DFT (r2SCAN) predicts that a neutral vacant Cu site (Va(Cu)) in tetragonal copper cadmium germanium selenide (copper-rich environment) has an unrelaxed formation energy E_f of 0.48 eV.
DFT (r2SCAN) gives K(i) diffusion in α-quartz germanium dioxide (q=+1) (remark: this method missed its lab check) an energy barrier to migration along [0 0 1] of 0.24 eV.